Computed values

Compound & System & Method & Remark & Length of the shortest adsorbate-to-surface H-F bond [angstrom] \\
\hline
atomic H adsorbed on fluorinated wurtzite ZnO(0001), with 5.6 bridging F per nm² & surface concentration 0.92E14 cm-2 & r2SCAN+rVV10 & a self-trapped state could be lower; the gap nearly closes, so it's sensitive to the cell and method; the slab has an unscreened polarization field; a bond of the surface opens & 1.14 \\